DFT results

MoCl4 adsorbed on Mo(321) already carrying 7.2 CH3 adsorbates per square nanometre (periodic surface cell of 1.11 square nanometres) was studied in optB88-vdW//rev-vdW-DF2 (remark: the same calculation in rev-vdW-DF2 missed its lab check on clean surfaces; the layer rearranges into a higher form than its reference, and a lower one may exist; an adsorbed state may be short-lived; the search may have missed a lower arrangement of the layer), where its ΔE_ads (negative for stable adsorption) equals -3.05 eV. A palladium-for-aluminum substitution (Pd(Al)) in AlInP2 (space group P-4m2, tetragonal) was studied in r2SCAN with HSE06 band edges, where its most positive stable charge equals 1 e and its minimum stable charge state equals -2 e.